Simulation summary

Crystal; Case; Theory; Remark; Energy of the adsorbed products relative to the separated reactants [eV]
bare TiN(100) slab; "reaction Ru(EtCp)2 → C14H17Ru* + H* (by C-H scission, on the surface's metal atoms; Ru(EtCp)2 = bis(ethylcyclopentadienyl)ruthenium) at a full inhibitor layer of 2,2,6,6-tetramethyl-3,5-heptanedione (enol) (bound by Hthd → C11H19O2* + ½ H2; 1.7 per nm²), less one molecule per cell,, 1.78 nm² supercell"; optB88-vdW//r2SCAN+rVV10; "not checked against measurements; other bonds change too"; -0.33